Computed values

Formula	Symmetry	System	Theory	Remark	Density of electronic states g(E) within roughly 0.4 eV on either side of the Fermi level [states/eV per atom]
RuCaO3	P6_322, #182	-	HSE	doubtful: the cells may differ in a second way, such as a distortion that only some of them made, so their differences needn't come from the stated change	0.421
Nb3B2	P4/mbm, #127	-	HSE	-	0.235
ordered NbAs0.375P0.625	Pmm2, #25	-	optB86b-vdW	-	0.295
TiWO4	P2_1, #4	neutral vacancy on the Ti sublattice, 24-atom cell	GGA-PBEsol	-	0.417
Cu4Au4Ge	I4/mmm, #139	In-on-Au substitution, 1 in 12	GGA-PBEsol	-	0.311
Pt7Rh5	C2/m, #12	Pd-on-Pt substitution (next to 6 Pt and 6 Rh), 1 in 21	r2SCAN+SOC	-	1.482
1T-PtTe2	-	B-on-Pt substitution, 1 in 18	r²SCAN	-	0.341
Mn2B	I4/mcm, #140	-	SOGGA	-	0.959